At the HSE06@PBE level, WMo3S8 [Pmm2] (+2% biaxial strain in the (010) plane) shows a theoretical direct gap Eg,dir of 1.945 eV.
At the GGA-PBE level, cubic RbVF3 [Pm-3m] shows a Debye characteristic temperature from elastic data of 383.8 K.
At the r²SCAN level, ε-Fe2N-type W2C (biaxial ε∥ = -2.25%, (0001) plane) shows a (0001) out-of-plane strain of 2.604 %.
According to B3LYP, HfZrTi2O8 [C222] (+1.5% biaxial strain in the (001) plane) has a theoretical bandgap of 4.05 eV.
According to PET-OMat-S (machine-learned potential), orthorhombic K4Sb3 [Cmcm] has a VRH shear modulus G of 8.91 GPa, an E_VRH of 22.08 GPa, a ν (Hill average) of 0.240, a longitudinal sound velocity vl (polycrystalline) of 2.948 km/s, a transverse wave speed cT in a polycrystalline solid of 1.725 km/s and a Debye characteristic temperature from elastic data of 164.7 K.
At the CHGNet 0.3.0 (machine-learned potential) level, rhombohedral ordered Na0.5Li0.5NbO3 [R3] (biaxial ε∥ = -2%, (0001) plane) shows a V/N of 11.7 A^3/atom.
At the GGA-PBEsol level, beta-MoGe2 [I4/mmm] shows a mean density of states in a window of roughly ±0.2 eV centred on EF of 0.235 states/eV per atom and a mean carrier speed at the Fermi energy of 4.000 10⁵ m/s.
According to PBE+D3(BJ), hexagonal AlB5N6 [P-62m] (under an applied pressure of 1.5 GPa) has an electron effective mass m* of 0.91 m_e.
At the GGA-PBEsol level, a freestanding sheet of ordered Sn0.5Ge0.5S0.5Se0.5 (εxx = +2%, other strain components zero, x ∥ shortest lattice vector) shows an ionization potential of 4.83 eV.
At the GGA-PBEsol level, hexagonal CrC [P-6m2] (using the WC cell parameters) shows a bulk modulus B0 of 98 GPa.
According to GGA-PBEsol, orthorhombic Si2CN4 [Aea2] (biaxial ε∥ = +2.4%, (001) plane) has a mean in-plane stress (negative in compression) of 9.463 GPa.
At the GGA-PBEsol level, rhombohedral HfTa4W2C7 [R3m] shows a mean density of states in a window of roughly ±0.4 eV centred on EF of 0.332 states/eV per atom.